zincblende boron nitride, In_B center, neutral, 1e20 defects/cm³ / r2SCAN + T-matrix and Boltzmann transport (remark: this method missed its lab check) / drop in κ_lat at T = 300 K 64 % / defect-induced thermal resistivity at 300 K 2.1 m K/kW
interstitial H near the interface of amorphous Al2O3 on amorphous InGaZnO4, 0.1 Å into the amorphous Al2O3 from interface 2, bonded to 1 O at charge +1, bonded to 1 Ga at charge -1 / TASK (remark: one site in one model; one charge is only metastable; the H stays a proton, with its electrons on the stack's own atoms; its depth differs with its charge; the same calculation in HSE06 missed its lab check) / defect level (+1/0) above EV of a-InGaZnO4 4.87 eV
a-Al2O3 on monolayer WSe2, model's 6 Al atoms bonded to six O in the amorphous Al2O3 in a stack / PBEsol on HSE06+D3(BJ) geometries (remark: atoms' shifts narrowly missed their lab check; one small model of the interface; the frozen core made Al's shifts 12% off in test molecules) / ⟨ΔEB⟩ of Al 2p (initial state, zero at the mean line inside the amorphous Al2O3) 0.22 eV / lowest initial-state shift ΔEB of the Al 2p level relative to its mean in the interior of the amorphous Al2O3 -0.26 eV / max. initial-state Al 2p BE shift (vs. mean BE inside the a-Al2O3) 0.80 eV
amorphous In-Ga oxide (In:Ga = 1:1), O atom (bonded to 1 In and 2 Ga; 3.55 Å from the defect) at interstitial H (charge -1; as a hydroxyl; nearest metals Ga at 2.4 Å, Ga at 2.5 Å, In at 2.7 Å, In at 2.7 Å and Ga at 2.7 Å) / LAK on r2SCAN geometries (remark: such values missed their lab check; a learned potential made the glass; metals trap two of the electrons, and in HSE06 such forms are almost never as stable as charge +1; includes a lasting rearrangement of the glass) / C_Q(¹⁷O) 4.41 MHz
gas-phase dissociation MeOCH2CH2OMe → CH3OCH2CH2O + CH3, parent molecule: 1,2-dimethoxyethane / ωB97M-V//ωB97X-D3(BJ) (remark: not checked against measurements) / BDE at 0 K 3.46 eV
α-quartz silicon(IV) oxide (P3221), P_Si-C_Si associate, charge +1, C1 symmetry, local vibrational mode: the 2nd highest of 4 / HSE06 at r2SCAN's lattice (remark: its lab check passed, but had no case like this) / harmonic vibrational wavenumber 1550 1/cm
SiH3Cl adsorbed on Si-terminated ZrSi2(021) (axes c < a < b) / rev-vdW-DF2 (remark: this method missed its lab check on binding energies) / harmonic free energy of adsorption at 10 Pa and 200 °C 0.66 eV / harmonic free energy of adsorption at 10 Pa and 300 °C 0.89 eV / harmonic free energy of adsorption at 10 Pa and 400 °C 1.11 eV
the gas-phase reaction Zn(nPr)Cl → ZnHCl + propene / r2SCAN-D4//PBE0-D3(BJ) (remark: not checked against measurements) / ΔH_rxn at 298 K 101.5 kJ mol⁻¹
formation of the RuH2⁺/Cl⁻ ion pair (cation rearranged) in electron collisions with free RuH2Cl molecules / B2GP-PLYP-D3(BJ)//ωB97X-D3(BJ) (remark: not checked against measurements; a species has a lower, rearranged form) / thermodynamic energy threshold E_thr at 0 K 7.24 eV
Si dangling bond back-bonded to three Si atoms near the Al2O3/Si(001) interface, 0.6 Å into the Si from interface 2, the lower (001) face of Si against Al2O3 / HSE06 (remark: one site in one model; this method failed its lab check) / vertical transition level relative to the Si valence band maximum, q = +1 → 0 0.36 eV / ionic relaxation energy in charge state 0 after a vertical transition from charge state +1 0.34 eV / ΔQ between the relaxed geometries of charge states +1 and 0 2.9 amu^½ Å
polar orthorhombic Hf0.5Zr0.5O2 (space group 29) with cation-site Ca at 3.12% and compensating O vacancies on 1.56% of the O sublattice, (001) film at -1% biaxial strain, one quasi-random Zr16Hf15CaO63 cell, uniform polarization reversal with oxygen crossing the cation planes, through Pbcm / PBEsol (remark: the same calculation in r2SCAN+rVV10 missed its lab check; real films switch at far lower fields) / theoretical intrinsic coercivity from the steepest slope of the polarization-reversal path, forward 18.5 MV/cm / Ec,int from the path's maximum slope, backward direction 19.8 MV/cm
CdAg2Mg (Fm-3m), (110) top surface, current in that plane and perpendicular to [1-10], single crystal with fully diffuse surfaces / r2SCAN + a Boltzmann size-effect model (remark: not checked against measurements; its bulk resistivity comes from a calculation that missed its lab check) / thin-film resistivity at 295 K and 5 nm thickness 9.97 μΩ-cm / thin-film resistivity at 295 K and 10 nm thickness 7.64 μΩ-cm / thin-film resistivity at 295 K and 20 nm thickness 6.20 μΩ-cm
filled skutterudite Ru4SrSb12, r2SCAN structure / HSE06 + Boltzmann transport with a constant mean free path (remark: not checked against measurements) / orbital magnetoresistance with the field perpendicular to the current (three-axis average, field × mean free path = 100 T nm) 3.9 % / orbital magnetoresistance with the field perpendicular to the current (three-axis average, field × mean free path = 1000 T nm) 89 % / orbital Δρ/ρ (B ∥ I, three-axis average, Bℓ = 100 T nm) 1.6 % / orbital Δρ/ρ (B ∥ I, three-axis average, Bℓ = 1000 T nm) 19 %
gas-phase dissociative ionization e⁻ + CF3CH2 → CH2=CF2 + F⁺ + 2 e⁻, parent molecule: 2,2,2-trifluoroethyl radical / r2SCAN-D4//ωB97X-D3(BJ) (remark: not checked against measurements) / thermodynamic energy threshold E_thr at 0 K 20.38 eV
Mo(NH2)Br*-to-Mo(HBr)(NH)* conversion on Mo/N-terminated beta-Mo2N(001) / harmonic transition-state theory on r2SCAN+rVV10//rev-vdW-DF2 (remark: the same calculation in rev-vdW-DF2 missed its lab check on barriers; the program warned about an electronic state; only an estimate, as no saddle converged) / log10 of the forward rate coefficient in s⁻¹ at 200 °C -15.1 / log10 of the forward rate coefficient in s⁻¹ at 300 °C -9.9 / log10 of the forward rate coefficient in s⁻¹ at 400 °C -6.2
Si0.5Ge0.5(100)-2×1 passivated with one chlorine atom per dimer atom, one impact of a neutral 25 eV Ar atom, incident along the normal, aimed at a point 0.1 Å from the highest atom, which is Cl, on a line that passes 0.10 Å from Cl 2.0 Å above the top and 0.75 Å from Ge at the top, slab at 0 K, depths below the host's highest atom, negative above it / r2SCAN molecular dynamics (remark: one trajectory, not a mean) / potential energy change at 63.9 fs 5.66 eV / potential energy change at 87.5 fs 11.86 eV / potential energy change at 129.2 fs 14.91 eV / potential energy change at 465.2 fs 12.66 eV